At the r2SCAN level, yttrium nickel germanide (Y3Ni2Ge2) [No. 71] (remark: metallic, and in good metals electrons carry most of the heat) shows a ratio of bulk modulus to shear modulus of 2.21, a speed of longitudinal sound waves of 4.91 km/s, a transverse sound velocity of 2.61 km/s, an average sound velocity of 2.92 km/s, a Debye temperature of 317 K and a minimal lattice thermal conductivity (k_min) of 0.75 W/mK.